Computed values

At the r2SCAN level, Sc3Si5 in contact with In2AsP(110) shows an interfacial energy σ of 0.153 J m-2.

At the r2SCAN level, Bi on BeTe(001) shows an interfacial energy σ of 0.604 J m-2.

At the r2SCAN level, Cr3Si in contact with InGaP2(001) shows an interfacial energy σ of 1.63 J m-2.

According to r2SCAN, CoAl on GaSb(001) has an interfacial energy σ of 1.38 J m-2.